ordered Hf0.5Zr0.5O2 [Pc], Al(Hf)-La(Zr), polar orthorhombic phase, Hf and Zr in alternate (001) planes, charge -1, spin 1/2, about C1 symmetry, nucleus: O with 2 Zr at 2.04 to 2.17 Å and 1 Hf at 2.13 Å, 4.57 Å from the atom with the most spin
functional: PBEsol on HSE06 geometries
remark: this charge is never the stable one
isotropic ¹⁷O hyperfine coupling a: -4.71 MHz
axial ¹⁷O hyperfine coupling b (A∥ = a + 2b): -8.22 MHz
quadrupole coupling eQVzz/h of ¹⁷O: 0.78 MHz
net spin on the atom (in its Voronoi cell): 0.052 electrons

perovskite CaTiO3 with 4 Bi for Ca and 4 Sc for Ti in 8 formula units, one quasi-random cell, stress-free, space group Cc
functional: HSE06 on r2SCAN+rVV10 geometries
remark: not checked against measurements
calculated band gap: 3.9 eV

the reaction AlHF2* → AlF2* + H* on Al-terminated Ni2Al3(10-11)
functional: RPBE//rev-vdW-DF2
remark: this method puts whole depositions too far uphill
reaction energy (each species adsorbed separately): 0.14 eV

Mo3Si [Pm-3n], point defect La(Si)
functional: optB86b-vdW on r2SCAN geometries
remark: not checked against measurements
solution energy (against bulk La and bulk Si): 6.05 eV

Be-substituted ZnO in the layered hexagonal phase, kept flat, with Be at 25% cation-site occupancy, lattice-matched in plane to wurtzite (0001), biaxially strained by +1%, one SQS supercell (Zn36Be12O48)
functional: HSE06 on r2SCAN+rVV10 geometries
remark: not checked against measurements
highest filled level relative to the wurtzite film's (aligned at the anions): 0.08 eV
lowest empty level relative to the wurtzite film's (aligned at the anions): 0.19 eV

a regular Ge-Ge bond near the interface of nitrided GeO2 on Ge(001), 0.1 Å into the amorphous GeO2 from interface 2, at a site bonded to 3 Ge + 1 O
functional: HSE06
remark: one site in one model; one charge is only metastable; this method missed its lab check; includes rebonding
mass-weighted displacement ΔQ between the charge states (0/-2): 17.0 amu^½ Å

amorphous mixed oxide of indium, gallium and zinc in the atomic proportions 1:4:1, Ga atom (bonded to 4 O; 3.82 Å from the defect) at interstitial H (charge -1; as a hydroxyl; nearest metals Ga at 2.3 Å, Zn at 2.6 Å, Ga at 2.6 Å, In at 2.8 Å and Zn at 2.9 Å)
functional: r²SCAN
remark: such values missed their lab check; a learned potential made the glass; metals trap two of the electrons, and in HSE06 such forms are almost never as stable as charge +1; includes a lasting rearrangement of the glass
quadrupole coupling C_Q of ⁷¹Ga: -17.2 MHz
field-gradient asymmetry η: 0.52

c-In2O3, point defect Br(O), total magnetization (μB): 1 for q = +2, 0 for q = +1
functional: HSE06
remark: the host also self-traps holes; such barriers missed their lab check, and real ones can be far lower
classical capture barrier from the configuration-coordinate curves (hole capture at charge +1): 0.11 eV

fluorinated MgO(111), with 13.1 bridging F per nm², recoil ejection of Mg from the surface, kick along the outward normal to the Mg atom, which has 3 Mg-O and 3 Mg-F bonds to the surface and lies 0.96 Å below the highest atom, 0.91 nm² cell at 0 K, one trajectory after a recoil of 16.58 eV
functional: r2SCAN molecular dynamics
kinetic energy of the Mg along the normal (at 4.75 fs): 15.46 eV
kinetic energy of the Mg along the normal (at 9.74 fs): 14.07 eV
kinetic energy of the Mg along the normal (at 14.03 fs): 13.53 eV
kinetic energy of the Mg along the normal (at 19.34 fs): 12.14 eV
kinetic energy of the Mg along the normal (at 24.07 fs): 10.16 eV
kinetic energy of the Mg along the normal (at 30.46 fs): 7.51 eV

a-InZnO (In:Zn = 2:1), Zn atom (bonded to 4 O; 2.25 Å from the defect) at an O vacancy (charge +2; the missing O was bonded to 2 In and 2 Zn; nearest metals Zn at 2.0 Å, In at 2.2 Å, Zn at 2.3 Å, In at 2.4 Å and In at 3.6 Å)
functional: HSE06 on r2SCAN geometries
remark: such values missed their lab check; a learned potential made the glass; includes a lasting rearrangement of the glass
quadrupole coupling C_Q of ⁶⁷Zn: -20.3 MHz

dimerized Ge(100)-(2×1) with one terminal Ge-F bond per dimer atom, etch step (*Ge)2GeF2 + HCl(g) → (*Ge)GeClF2 + *GeH (HCl breaking the Ge-Ge back bond; once the site has reacted with 1 F2), lateral cell size: 1.28 nm²
functional: r2SCAN+rVV10
zero-point correction to the activation barrier (from the adsorbed state): -0.10 eV
zero-point correction to the transition-state energy (relative to the separated reactants): -0.04 eV
zero-point correction to the adsorption energy before reaction: 0.06 eV
zero-point correction to the reaction energy (from the separated reactants to the product): 0.05 eV

Mo [Im-3m], (100) cleavage with S replacing Mo atoms at the fracture plane, 2.52 S atoms/nm² (1 per 4 primitive surface cells), charge-neutral supercell, cleaved between atomic layers 1.58 Å apart
functional: RPBE on rescaled r2SCAN geometries
remark: the same calculation in r2SCAN missed its lab check; may be of another magnetic state
change in the relaxed work of separation per S atom (its segregation energy from the crystal to the new surface, negative if it embrittles): -2.76 eV
relative change in the relaxed work of separation (from the pure crystal's): -18.4 %

amorphous mixed oxide of indium, gallium and zinc in the atomic proportions 1:1:4, Zn atom (bonded to 4 O; 3.82 Å from the defect) at an O vacancy holding one H (charge +1; as H on metal; the missing O was bonded to 1 In, 1 Ga and 2 Zn; nearest metals Ga at 1.8 Å, Zn at 2.0 Å, In at 2.5 Å, Zn at 2.6 Å and Ga at 3.2 Å)
functional: r²SCAN
remark: such values missed their lab check; a learned potential made the glass
quadrupole coupling C_Q of ⁶⁷Zn: -26.6 MHz
field-gradient asymmetry η: 0.44

pristine (0001) facet of hexagonal-phase La2O3, Cl atom (in Cl4Si2; bonded to Si; one of 2 alike) of reacted Si2Cl6 (split into Cl4Si2 (on La and O) and 2 × Cl (on La)), adsorbed at an areal density of 0.83/nm²
functional: HSE06 ΔSCF on r2SCAN+rVV10 geometries
remark: its lab check passed, but had no case like this; other products may be lower; a little less sure, as it converged slowly
core-level Cl 2p3/2 binding energy (from the vacuum level of the adsorbate-free surface, calibrated to one measured line): 204.24 eV

α-cristobalite SiO2(101) with a single-silanol density of 4.9 nm⁻², band of the Si-O stretch of OH bonded to Hf and Si (mixed with the Si-O stretch of OH bonded to Ga and Si; one mode per cell) at the reacting site after the step Ga-O-H* + HfCl4 → Ga-O-HfCl3* + HCl (earlier: GaMe3 binds at O-H and loses Me as CH4, then H2O replaces the grafted group's Me with OH, releasing CH4 (twice)), slab model with a cell area of 1.6 nm²
functional: PBEsol
remark: not checked against measurements; another conformer than in r2SCAN+rVV10; the product may have lower forms
infrared intensity (per cell, field normal to the surface): 83 km/mol

reaction MoI4(g) + 8 SiH3Cl(g) → MoSi2(s) + 4 SiCl2(g) + 2 SiI2(g) + 12 H2(g)
functional: rev-vdW-DF2
remark: this method missed its lab check, putting depositions too far uphill
electronic reaction energy: 4.21 eV
reaction free energy with each gas at 1 bar (200 °C): -1.56 eV
reaction free energy with each gas at 1 bar (300 °C): -2.63 eV
reaction free energy with each gas at 1 bar (400 °C): -3.70 eV